When YNbGa (P4/nmm) is calculated with HSE06, the theoretical energy gap is 0.0 eV. When CdS (F-43m) is measured, the band gap is 2.42 eV (sphalerite, 298 K). When zinc-blende CdS is calculated with HSE06, the theoretical energy gap is 2.1 eV. When PdKCsO₂ (C2/m) (in the KRbPdO₂ lattice) is calculated with TPSS, the theoretical energy gap is 1.3 eV. When SnHf2SiO8 (Immm) (on the lattice of SnGe2SiO8) is calculated with PBEsol, the theoretical energy gap is 2.5 eV.